First-principles data

Si4O5N2 on Si(001), N atom (bonded to 4 Si at 1.79 to 2.02 Å; 5.9 Å from the defect's centre; 1.7 Å into the amorphous Si4O5N2 from the interface) at a Si vacancy (charge 0; 1.8 Å into the Si from the interface) in a stack; PBEsol ΔSCF on HSE06 geometries (remark: atoms' shifts narrowly missed their lab check; one small model of the interface; atoms move off their sites); final-state relaxation component of the nitrogen 1s photoemission shift from the average line inside the amorphous Si4O5N2 before the defect is introduced: -0.79 eV
AlN(0001) slab with a mixed top termination of 75% Al–NH2 and 25% Al–NH3, surface N atom (bonded to 2 H, and to Si of the adsorbate; donating an H bond to N; 3.0 Å above the adsorbate-free surface's top heavy atom) beside reacted SiCl4 (split into Cl3H2NSi (with NH2 from the slab, with no bond to the surface) and Cl (on Al)), at a coverage of 1.00/nm²; r2SCAN ΔSCF on r2SCAN+rVV10 geometries (remark: its lab check passed, but had no case like this; the slab has an unscreened polarization field; other products may be lower); final-state contribution to the N 1s core-level shift relative to the substrate peak: 1.37 eV